{"formula": "monoclinic In₆PNAs₂Sb₂", "sg": "Cm, no. 8", "case": "+3.6% shear deformation between [100] and [010]", "xc": "LAK", "calculated electronic band gap [eV]": 0.00}
{"formula": "zinc-blende AlP", "sg": "F-43m", "lab value": "band gap = 2.45 eV (300 K)", "xc": "GW (G0W0@PBE)", "calculated electronic band gap [eV]": 2.38}